formula, space group, case, method, substitution energy [eV]
chalcopyrite CdGeAs2, -, "calcium incorporated on the cadmium sublattice, substitution level 1/10", SevenNet-0 (machine-learned potential), -1.3
Rh2IrW, #38, "niobium incorporated on the tungsten sublattice (site 2 of 2), substitution level 1/8", PET-OMat-S (machine-learned potential), -1.0
WSi, P4/nmm, "As substituting for Si, 1 in 16", PET-OMAD-S (machine-learned potential), 0.8
RuRh4Al5, P4/mmm, "Ag substituting for Ru, 1 in 4", GGA-PBEsol, 1.3